Calculated properties

m-ZrO₂, Ge replacing Zr paired with Ta replacing Zr, charge 0, spin 1/2, about C1 symmetry, nucleus: O with 3 Zr at 2.10 to 2.22 Å, 2.42 Å from the atom with the most spin | HSE (remark: this charge is never the stable one) | p-orbital spin population in the atom's PAW sphere: 0.042 electrons
α-Al₂O₃ (R3̄c), Cl replacing O paired with Si replacing Al, charge +1, spin 1/2, about C1 symmetry, nucleus: O with 3 Al at 1.81 to 1.92 Å, 2.46 Å from the atom with the most spin | HSE (remark: this charge is never the stable one) | p-orbital spin population in the atom's PAW sphere: 0.036 electrons
beta-Ga₂O₃ (C2/m), In replacing Ga paired with Zn replacing Ga, charge 0, spin 1/2, on the Ga site with 4 O at a mean 1.84 Å and the Ga site with 6 O at a mean 2.00 Å, about Cs symmetry, nucleus: O with 1 Zn at 2.02 Å and 2 Ga at 2.05 Å, with the most spin | HSE | p-orbital spin population in the atom's PAW sphere: 0.692 electrons